First-principles data

When LuAM (Al2Lu4O9) is calculated with r2SCAN, the E_form is -3.66 eV/atom.

We ran r2SCAN on BPd8 [Fm-3m] and found that its E_form is -0.13 eV/atom.

When B2CsNb6O11 [P-3m1] is calculated with r2SCAN, the E_form is -2.38 eV/atom.

When Rb2MgS2 [Ibam] is calculated with r2SCAN+rVV10, the E_form is -1.52 eV/atom.

We ran r2SCAN+rVV10 on GaLaOSi [R3m] and found that its E_form is -1.66 eV/atom.

We ran r2SCAN on S10SrY11Zn2 [P4/nmm] and found that its E_form is -1.96 eV/atom.

When BiLi2Rb [Pmmn] is calculated with r2SCAN+rVV10, the E_form is -0.60 eV/atom.

We ran r2SCAN+rVV10 on Ba3Pb2O3 [P4/nmm] and found that its E_form is -2.10 eV/atom.

We ran r2SCAN on S2SeZn3 [Imm2] and found that its E_form is -0.93 eV/atom.

When In7GeCAs7S32 [P1] (no spin) is calculated with r2SCAN+rVV10, the E_form is -0.25 eV/atom.

When ClEr3O3Se [P4/nmm] is calculated with vdW-DF-cx, the E_form is -3.25 eV/atom.

When Ca6Li16Pd7 [Fm-3m] is calculated with r2SCAN, the E_form is -0.32 eV/atom.

When F5ISc2 [Pbam] is calculated with r2SCAN, the E_form is -3.76 eV/atom.

When GaInO8Zn5 [P2/m] is calculated with r2SCAN, the E_form is -1.75 eV/atom.

We ran r2SCAN+rVV10 on Cd3PdSr4 [P4/mmm] and found that its E_form is -0.36 eV/atom.

We ran r2SCAN0 on Ba26NO26Y [Fm-3m] and found that its E_form is -2.70 eV/atom.

We ran r2SCAN+rVV10 on Na3S2Se [P321] and found that its E_form is -1.00 eV/atom.

When Ag7F48GdV8 [C2/m] is calculated with r2SCAN, the E_form is -2.70 eV/atom.

When RhScTe [P63mc] is calculated with r2SCAN, the E_form is -1.02 eV/atom.

When GeNa2S4Sr [Fmm2] is calculated with HSEsol, the E_form is -1.29 eV/atom.

We ran SCAN on Sr2IrO4 [Cmce] and found that its E_form is -2.21 eV/atom.

We ran r2SCAN on Co8Al7 [P4/m] and found that its E_form is -0.48 eV/atom.

We ran r2SCAN on Ta2Co3Si [P63/mmc] and found that its E_form is -0.40 eV/atom.

When Rb2Sb2Te6Zr [C2/m] is calculated with r2SCAN+rVV10, the E_form is -0.74 eV/atom.

When Bi11Sc12SbO36 [P1] is calculated with r2SCAN, the E_form is -2.55 eV/atom.

We ran r2SCAN on YSc2Co12Ga3 [P6/mmm] and found that its E_form is -0.21 eV/atom.

We ran r2SCAN on La31InO32Se8S16 [Cmm2] and found that its E_form is -3.08 eV/atom.

When CdPt2Ti [P4/mmm] is calculated with r2SCAN, the E_form is -0.77 eV/atom.

When CInTiV [P63mc] is calculated with r2SCAN, the E_form is -0.61 eV/atom.

We ran r2SCAN on CaYHf2N4 [R-3m] and found that its E_form is -1.91 eV/atom.

We ran r2SCAN on Ba2YTcO6 [Fm-3m] and found that its E_form is -2.90 eV/atom.

When AlInO4Zn [P2/m] is calculated with r2SCAN+rVV10, the E_form is -2.35 eV/atom.